Simulation summary

We ran r2SCAN+rVV10 on a C atom (bonded to O and Mo; one of 3 alike) of intact adsorbed Mo(CO)6 on pristine tungsten (110) substrate (areal coverage of 0.88 per square nanometer) (remark: at best metastable, as a reacted form is lower) and found that its bond length C-O is 1.14 Å, its bond length C-Mo is 2.07 Å and its height above the adsorbate-free surface's top heavy atom is 3.7 Å.